Computed values

Formula; Space group; Case; Functional; Remark; Result
Cu4Hf2Ni3; C2/m, monoclinic; substitutional Sc impurity at the Hf site (Sc_Hf), 1-in-8 replacement; MACE-MPA-0 (machine-learned potential); -; energy of substitution -0.04 eV
CoHf5Ru4; P4/mmm, tetragonal; -; PET-OMat-S (machine-learned potential); -; frequency of the lowest Γ-point optical mode (negative values denote imaginary frequencies) 44.69 cm^-1
BaSrCrNbO6; F-43m; -; LDA+U; not the ground state; magnetic moment per atom 0.30 μB per atom
B4Y (1 0 1) surface; P4/mbm, tetragonal; 6.9 Å thick layer; HSE12s; doubtful: it includes the strain energy of another functional's geometry; E_surf 2.49 J m-2
IrSn2; Fm-3m, cubic; substitutional Cr impurity at the Sn site (Cr_Sn), 1-in-16 replacement; r2SCAN+rVV10; -; "density of states within about 0.4 eV of the Fermi energy 0.416 states/eV per atom; spin polarization near the Fermi level 5.37 %; cell spin magnetic moment 2.576 μ_B; largest atomic spin magnetic moment 3.366 μ_B"
CaCoGe2Mn; I-4m2, tetragonal; substitutional Si impurity at the Ge site (Si_Ge), 1-in-10 replacement; PBEsol+DMFT; -; "max. long-lived d moment (PM state) 2.309 μ_B; largest instantaneous d-shell magnetic moment 2.817 μ_B"
C2Nb3; C2/m, monoclinic; -; HSE03; -; computed E_g 0.00 eV
Ba2CrFO3 (1 0 0) surface; P4/nmm, tetragonal; 5.9 Å thick layer; HISS; -; largest atomic spin magnetic moment 2.531 μ_B